DFT results

| formula | space group | case | functional | result |
|---|---|---|---|---|
| ordered Hf0.25Ti0.75N | C2/m, #12 | O_N defect (next to 2 Hf and 4 Ti), 25% O | DFT-LDA | mean density of states in a window of roughly ±0.4 eV centred on EF 0.395 states/eV per atom |
| LiBGeO4 | I-4 | (100) surface, 6.8 Å film | HSE | ionization potential 6.97 eV |